{"compound": "ZrNbMn4", "space_group": "P-3m1", "system": "(10-10) surface, 4.2 Å film", "method": "HSE", "net magnetic moment μ [μB per atom]": 2.45}
{"compound": "La2PTe", "space_group": "R3m", "method": "BEEF-vdW", "electronic density of states near the Fermi level (within about 0.2 eV) [states/eV per atom]": 0.691, "mean carrier speed at the Fermi energy [10⁵ m/s]": 2.778}
{"compound": "Sb5Se8", "space_group": "F-43m", "system": "(001) facet, film thickness 11.7 Å", "method": "HSE", "computed energy band gap [eV]": 0.00}
{"compound": "Cd7Se6Te", "space_group": "R3m", "system": "Ag substitutional on Cd (site 5 of 7), substitution level 1/21", "method": "r²SCAN", "lattice parameter a [Å]": 4.364, "c-axis length [Å]": 75.30, "mean distance between the dopant and its 4 nearest neighbours [Å]": 2.638, "change in cell volume per atom [%]": -0.477}
{"compound": "BaNi2Si", "space_group": "R-3m", "system": "(11-20) surface, 12.0 Å film", "method": "r²SCAN+rVV10", "E_surf [J m⁻²]": 1.22}
{"compound": "MgY5Sc4", "space_group": "P4/mmm", "method": "MACE-MPA-0 (machine-learned potential)", "incompressibility [GPa]": 42}
{"compound": "Mg2C", "space_group": "Fm-3m", "system": "Co substituting for Mg, 1 in 32", "method": "r²SCAN", "net μ_spin per cell [Bohr magnetons]": 3, "maximum local spin moment [Bohr magnetons]": 2.258}
{"compound": "AlGa4P3As2", "space_group": "R3m", "method": "LDA", "remark": "doubtful: it includes the strain energy of another functional's geometry", "E_form [eV per atom]": -0.40}
{"compound": "V4NiGa", "space_group": "Cmmm", "system": "(100) surface, 7.8 Å film", "method": "WC", "computed energy band gap [eV]": 0.00}
{"compound": "K2YScTe4", "space_group": "P2/m", "system": "Br substituting for Te (next to 3 K, 1 Sc and 2 Y), 1 in 16", "method": "HSE", "remark": "doubtful: it includes the strain energy of another functional's geometry", "substitution energy [eV]": 0.18}
{"compound": "NiPd3Si4", "space_group": "Pm", "method": "HSE", "electronic density of states near the Fermi level (within about 0.4 eV) [states/eV per atom]": 0.237}
{"compound": "ordered Sn0.5Ge0.5", "space_group": "P-6m2", "system": "Si substitutional on Ge (site 3 of 3), 16.7% Si doping", "method": "r²SCAN", "lattice parameter a [Å]": 4.310, "c-axis length [Å]": 21.32, "mean distance between the dopant and its 4 nearest neighbours [Å]": 2.628, "change in cell volume per atom [%]": -0.930}
{"compound": "Al3CuTi4", "space_group": "P4/mmm", "system": "Ge substitutional on Al (site 2 of 2), substitution level 1/12", "method": "PET-OMat-S (machine-learned potential)", "substitution energy [eV]": -0.23}
{"compound": "Ga2Al4AsP5", "space_group": "P1", "method": "GGA-PBEsol", "E_form [eV per atom]": -0.49}
{"compound": "NbAu2", "space_group": "Cmmm", "method": "HSE12s", "electronic density of states near the Fermi level (within about 0.4 eV) [states/eV per atom]": 0.258}
{"compound": "Hf2Te", "system": "(100) thin film, thickness ≈ 8 Å", "method": "GGA-PBEsol", "lattice parameter a [Å]": 3.686, "cell length b [Å]": 10.01, "average nearest-neighbor distance ⟨d_NN⟩ [Å]": 2.897, "thickness excluding van der Waals radii [Å]": 5.214}